Simulation summary

Compound; Symmetry; System; Functional; Remark; Formation enthalpy [eV]
V2OF4; P-1, #2; neutral missing F atom (Va(F)) (3-fold site), 28 atoms per supercell, pure elements as reference; DFT (PBEsol); doubtful: it relaxed to a cell whose proportions differ from the given one's by over 8%; 5.63
calcium nickel antimonide (CaNi4Sb2); P42/mnm, #136; neutral missing Ca atom (v(Ca)), 28 atoms per supercell, pure elements as reference; HSE06 hybrid DFT; doubtful: it includes the strain energy of another functional's geometry; 2.12
barium bismuth oxide (Ba5Bi3O); Fmmm, #69; neutral missing Bi atom (v(Bi)) (site 3 of 3), 36 atoms per supercell, pure elements as reference; HSE06 hybrid DFT; doubtful: it includes the strain energy of another functional's geometry; 1.89
Ga3NAs2; Pmm2, #25; neutral As-on-Ga antisite defect (As(Ga)) (site 1 of 4), 24 atoms per supercell, pure elements as reference; DFT (PBEsol); -; 1.33
Nb2Ni3Si Laves phase; -; neutral missing Si atom (v(Si)), 36 atoms per supercell, pure elements as reference; HSE06 hybrid DFT; doubtful: it includes the strain energy of another functional's geometry; 3.92
BaAlSnH; P3m1; neutral Ba vacancy, 36-atom cell, from the pure elements; DFT (PBEsol); -; 4.55
Ga8P3As5; Cm, #8; neutral missing Ga atom (v(Ga)) (site 6 of 8), 32 atoms per supercell, pure elements as reference; HSE06 hybrid DFT; doubtful: it includes the strain energy of another functional's geometry; 4.09
tantalum niobium nitride (Ta2NbN3); P63/mmc, #194; neutral B in an interstitial position (B(i)), 48 atoms per supercell, pure elements as reference; r2SCAN meta-GGA; -; 3.27